First-principles data

compound, space group, case, functional, remark, result
the aqueous cleavage of the Ge-F bond of Ge(OH)3-F by HF2⁻, -, "3 further explicit waters, etchant at 1 mol/L, associative path", ωB97M-V/SMD//B3LYP-D4, this method missed its lab check, Gibbs free energy of activation ΔG‡ at 25 °C for the greatest climb from the reactants or any previously reached minimum 24.8 kJ/mol; log10 of the Eyring rate constant per bond (s⁻¹) at 25 °C and 1 M etchant 8.4
amorphous Ga2O3, -, "O atom (bonded to 3 Ga; 2.77 Å from the defect) at interstitial H (charge +1; as a hydroxyl; nearest metals Ga at 2.3 Å, Ga at 2.6 Å, Ga at 2.7 Å, Ga at 2.7 Å and Ga at 2.9 Å)", HSE06 on r2SCAN geometries, such values missed their lab check; a learned potential made the glass, electric quadrupole coupling constant C_Q of the O-17 nucleus 5.26 MHz
Sc-Al compound ScAl, "Pm-3m, #221", copper atom occupying a scandium lattice site (Cu_Sc), optB86b-vdW on r2SCAN geometries, not checked against measurements; may not be converged with the cell's size, solution energy of Cu relative to bulk Cu and bulk Sc 0.82 eV
"AlEt3 adsorbed on hydroxylated bixbyite Y2O3(111), with 3.1 bridging OH per nm²", -, "coverage 0.52 per nm², intact", r2SCAN+rVV10, -, net QTAIM charge of the adsorbate -0.03 e; ΔE_vac on adsorption 0.46 eV
a-InGaZnO (In:Ga:Zn = 3:1:1), -, "In atom (bonded to 6 O at 2.04 to 2.32 Å), defect-free quenched configuration #6", HSE06 on r2SCAN geometries, "such values missed their lab check, which had only other elements; a learned potential made the glass", quadrupole coupling constant C_Q of ¹¹⁵In 292 MHz
CsCl-type NiAl Σ3 (111)[1-10] symmetric tilt boundary with Sn replacing Ni, -, 7.04 solutes per nm² of boundary, r2SCAN, the solute changed the boundary's structure, nearest-neighbour Sn–Ni spacing (minimum) 2.53 angstrom; nearest-neighbour Sn–Al spacing (minimum) 2.87 angstrom; Bader charge qB of the Sn impurity -0.12 e; change in grain boundary normal expansion with respect to the clean boundary 1.18 angstrom
ZnTe, F-43m, "vacancy of Zn, in its lowest form at each charge", DD-r2SCAN, not checked against measurements, "lowest of the three principal elastic dipole components, charge -1, Fermi level pinned to the VBM (positive = lattice dilation) -8.4 eV; median eigenvalue of Pij for q = -1 and EF = Ev (positive = lattice expansion) -3.3 eV; maximum eigenvalue of the elastic dipole tensor Pij for q = -1 and EF = E_VBM (positive = expansive) -3.3 eV"
pristine MgO(100), -, "one impact of a neutral 50 eV Ar atom, incident along the normal, aimed at a point 0.1 Å from the middle of the widest gap between the top atoms, on a line that passes 1.40 Å from O at the top and 1.45 Å from Mg at the top, slab at 0 K", r2SCAN molecular dynamics, "one trajectory, not a mean", "Ar projectile depth at deepest penetration (from the topmost host atom, positive downward) 2.29 angstrom; minimum over time of the distance from the projectile to the nearest Mg atom 1.67 angstrom; minimum over time of the distance from the projectile to the nearest O atom 1.73 angstrom"